Computed values

Task: estimate the LDA result for ordered Ga0.5Al0.5N (R3m, No. 160).
Answer: mean atomic volume 11 Å^3/atom

Task: estimate the r2SCAN+SOC result for Rb2KTlCl4 (P2/m).
Answer: mean atomic volume 34 Å^3/atom